First-principles data

compound, symmetry, case, method, remark, defect formation enthalpy ΔHf [eV]
tetragonal BaAg2Se2, No. 139, "neutral H_{i} defect, 25 atoms per supercell, pure elements as reference", PBE, -, 1.40
rhombohedral SbFeO3, No. 161, "neutral V_{Fe} defect, 30 atoms per supercell, pure elements as reference", PBEsol, doubtful, 2.09
monoclinic GaAlN2, No. 8, "neutral Al_{i} defect, 36 atoms per supercell, pure elements as reference", PET-OMat-S (machine-learned potential), -, 6.39
rhombohedral ZrSiC2, No. 160, "neutral Si_{i} defect, 64 atoms per supercell, pure elements as reference", SevenNet-l3i5 (machine-learned potential), -, -3.06